Simulation summary

| compound | space group | case | functional | result |
|---|---|---|---|---|
| IrNi$_2$AgAl$_4$ intermetallic | P4/mmm | - | PET-OMat-S (machine-learned potential) | G$_{Hill}$ 37.33 GPa; E$_{Hill}$ 103.6 GPa; c$_{11}$ 248.2 GPa; c$_{12}$ 73.58 GPa; c$_{13}$ 142.3 GPa; c$_{33}$ 167.4 GPa |
| FePt$_3$B$_4$ (iron platinum boride) | Pm | - | PET-OMat-S (machine-learned potential) | G$_{Hill}$ 52.35 GPa; E$_{Hill}$ 146.5 GPa |
| TaSiC$_2$ | P$\bar{4}$m2 | - | SevenNet-l3i5 (machine-learned potential) | G$_{Hill}$ 45.35 GPa; E$_{Hill}$ 126.0 GPa; c$_{11}$ 304.6 GPa; c$_{12}$ 116.1 GPa; c$_{13}$ 153.2 GPa; c$_{33}$ 243.4 GPa |
| K$_2$Ge$_2$PSb | P3m1 | - | PET-MAD-S 1.6 (machine-learned potential) | G$_{Hill}$ 18.73 GPa; E$_{Hill}$ 47.14 GPa; c$_{11}$ 64.63 GPa; c$_{12}$ 22.77 GPa; c$_{13}$ 19.47 GPa; c$_{33}$ 45.12 GPa |
| PbSnC$_2$ (lead tin carbide) | P$\bar{4}$m2 | - | PET-OMAD-S (machine-learned potential) | G$_{Hill}$ 65.07 GPa; E$_{Hill}$ 163.7 GPa; c$_{11}$ 213.4 GPa; c$_{12}$ 39.56 GPa; c$_{13}$ 84.52 GPa; c$_{33}$ 169.3 GPa |
| ReMn$_2$Si (rhenium manganese silicide) | Fm$\bar{3}$m | - | PET-OMat-S (machine-learned potential) | G$_{Hill}$ 85.72 GPa; E$_{Hill}$ 232.7 GPa; c$_{11}$ 346.9 GPa; c$_{12}$ 235.0 GPa; c$_{44}$ 114.1 GPa; ν$_{VRH}$ 0.358 |
| Mn$_3$Fe$_3$Cd$_2$ intermetallic | P$\bar{6}$m2 | - | PET-OMat-S (machine-learned potential) | G$_{Hill}$ 28.30 GPa; E$_{Hill}$ 74.93 GPa; c$_{11}$ 104.1 GPa; c$_{12}$ 63.18 GPa; c$_{13}$ 38.12 GPa; c$_{33}$ 152.4 GPa |
| magnesium telluride (MgTe) | F$\bar{4}$3m | - | PBE+D3(BJ) | G$_{Hill}$ 11.05 GPa; E$_{Hill}$ 30.05 GPa; c$_{44}$ 15.72 GPa; transverse elastic wave velocity in the polycrystal 1.716 km/s; Debye temperature from elastic constants 178.2 K |
| In6P4SbAs | Cm | - | MACE-MPA-0+D3(BJ) (machine-learned potential) | G$_{Hill}$ 24.50 GPa; E$_{Hill}$ 65.27 GPa |
| Rb$_2$InAlSe$_4$ (rubidium indium aluminum selenide) | I$\bar{4}$2m | - | PET-OMat-S (machine-learned potential) | G$_{Hill}$ 10.04 GPa; E$_{Hill}$ 25.72 GPa; c$_{11}$ 32.39 GPa; c$_{12}$ 10.73 GPa; c$_{13}$ 6.71 GPa; c$_{33}$ 70.27 GPa |
| VSi$_5$C$_5$Sn | Cm | - | PET-OMat-S (machine-learned potential) | G$_{Hill}$ 110.3 GPa; E$_{Hill}$ 270.6 GPa; ν$_{VRH}$ 0.226; isotropic aggregate V$_P$ 8.589 km/s; transverse elastic wave velocity in the polycrystal 5.110 km/s; Debye temperature from elastic constants 733.3 K |
| PtCuAl$_2$ intermetallic | P3m1 | - | SevenNet-0 (machine-learned potential) | G$_{Hill}$ 21.53 GPa; E$_{Hill}$ 60.90 GPa; c$_{11}$ 142.2 GPa; c$_{12}$ 114.8 GPa; c$_{13}$ 99.19 GPa; c$_{33}$ 158.8 GPa |
| NbZrSi2O8 | I-4m2 | - | MACE-MPA-0 (machine-learned potential) | G$_{Hill}$ 86.41 GPa; E$_{Hill}$ 226.2 GPa; c$_{11}$ 335.8 GPa; c$_{12}$ 73.57 GPa; c$_{13}$ 139.1 GPa; c$_{33}$ 436.1 GPa |
| K2TaNbO6 | Fm-3m | - | PET-OMAD-S (machine-learned potential) | G$_{Hill}$ 115.4 GPa; E$_{Hill}$ 286.7 GPa; c$_{11}$ 408.7 GPa; c$_{12}$ 73.72 GPa; c$_{44}$ 89.58 GPa; ν$_{VRH}$ 0.242 |
| IrPtCu intermetallic | P3m1 | - | PET-OMat-S (machine-learned potential) | G$_{Hill}$ 96.28 GPa; E$_{Hill}$ 253.9 GPa; c$_{11}$ 408.4 GPa; c$_{12}$ 169.5 GPa; c$_{13}$ 152.9 GPa; c$_{33}$ 342.8 GPa |
| Mg$_2$Zn$_4$S$_5$Se | P3m1 | - | PET-OMat-S (machine-learned potential) | G$_{Hill}$ 25.62 GPa; E$_{Hill}$ 67.27 GPa; c$_{11}$ 94.51 GPa; c$_{12}$ 43.89 GPa; c$_{13}$ 36.73 GPa; c$_{33}$ 116.0 GPa |
| ordered Cs$_{0.5}$Na$_{1.5}$Se$_3$ | Cm | - | PET-MAD-S 1.6 (machine-learned potential) | G$_{Hill}$ 10.22 GPa; E$_{Hill}$ 25.97 GPa; ν$_{VRH}$ 0.270; isotropic aggregate V$_P$ 2.888 km/s; transverse elastic wave velocity in the polycrystal 1.621 km/s; Debye temperature from elastic constants 175.1 K |
| ordered Sn$_{0.25}$Si$_{0.75}$ | Fmm2 | at the lattice parameters of GeSi$_3$ | PET-OMat-S (machine-learned potential) | G$_{Hill}$ 26.25 GPa; E$_{Hill}$ 72.69 GPa |
| Hf$_2$Zr$_3$TiN$_6$ (hafnium zirconium titanium nitride) | Cm | - | PET-MAD-S 1.6 (machine-learned potential) | G$_{Hill}$ 134.2 GPa; E$_{Hill}$ 333.4 GPa; ν$_{VRH}$ 0.242; isotropic aggregate V$_P$ 6.585 km/s; transverse elastic wave velocity in the polycrystal 3.841 km/s; Debye temperature from elastic constants 560.3 K |
| Ti$_3$V$_3$GeSi$_2$ | P$\bar{6}$2m | - | PET-OMat-S (machine-learned potential) | G$_{Hill}$ 70.02 GPa; E$_{Hill}$ 182.8 GPa; c$_{11}$ 258.9 GPa; c$_{12}$ 114.9 GPa; c$_{13}$ 124.0 GPa; c$_{33}$ 183.0 GPa |
| zinc-blende Si$_{0.5}$Ge$_{0.5}$ | - | - | GGA-PBE | G$_{Hill}$ 55.36 GPa; E$_{Hill}$ 133.2 GPa; total energy with respect to the Cm structure 12.52 meV atom⁻¹ |
| Bi$_6$TeSe$_5$ | P3m1 | - | GFN1-xTB (tight binding) | G$_{Hill}$ 19.02 GPa; E$_{Hill}$ 51.39 GPa; c$_{11}$ 89.20 GPa; c$_{12}$ 43.81 GPa; c$_{13}$ 47.31 GPa; c$_{33}$ 66.71 GPa |
| MnZn2O3 | Cm | - | SevenNet-l3i5 (machine-learned potential) | G$_{Hill}$ 28.21 GPa; E$_{Hill}$ 77.78 GPa; max. Γ phonon freq. (computed cell) 489.7 1/cm; ν$_{VRH}$ 0.379; isotropic aggregate V$_P$ 5.385 km/s; transverse elastic wave velocity in the polycrystal 2.381 km/s |
| PdAuSn$_8$ intermetallic | C222 | - | MACE-MPA-0 (machine-learned potential) | G$_{Hill}$ 9.86 GPa; E$_{Hill}$ 27.84 GPa |